Calculated properties

With r2SCAN, we obtain for YRh5Sn2 (space group Immm) a V/N of 18 Å^3/atom.
Calculations on Na2Y2PaS6 (space group C2/m) with r²SCAN+rVV10 yield a hole effective mass at 12° from the a axis of 22 m_e and a hole eff. mass (b direction) of 44 m_e.